Calculated properties

According to PBEsol, Nb8Al (space group Fmmm) has a density of states within about 0.2 eV of the Fermi energy of 0.989 states/eV per atom, a G_H of 53.53 GPa, a Hill-averaged Young's modulus of 145.8 GPa, a ν (Hill average) of 0.362, a longitudinal wave speed c_L in a polycrystal of 5.497 km s⁻¹ and an aggregate shear-wave velocity V_S of 2.556 km s⁻¹. According to PBEsol, AgPd2Sn (space group P4mm) has a density of states within about 0.2 eV of the Fermi energy of 0.500 states/eV per atom. According to r²SCAN, In3BPSb3 (space group R3m) (on the lattice of In3BAsSb3) has a density of states within about 0.2 eV of the Fermi energy of 0.070 states/eV per atom. According to optB86b-vdW, GaIrLa2Sb (space group P4/mmm) has a density of states within about 0.2 eV of the Fermi energy of 0.518 states/eV per atom.